DFT results

According to PET-OMat-S+D3(BJ) (machine-learned potential), ordered W0.75Mo0.25S0.5Se1.5 (P3m1, no. 156) has a volume of 19.3 Å³/atom.